First-principles data

crystal	space group	system	method	density of states N(E) averaged over approximately EF ± 0.4 eV [states/eV per atom]
Pt5PdGe2Si	Cm	V_Pt^{0} (site 2 of 3), 27-atom cell	rev-vdW-DF2	0.251
Pd-Ni-Cu-Sn compound Pd4NiCuSn2	Pmmm	Ag_Ni, 1 in 4	HSE	0.332
Ti-Cu-Al compound Ti6CuAl	P-6m2	-	r²SCAN+D3(BJ)-ATM	1.201
Ga6N2PAs3	P1	O_i^{0}, 24-atom cell	BEEF-vdW	0.067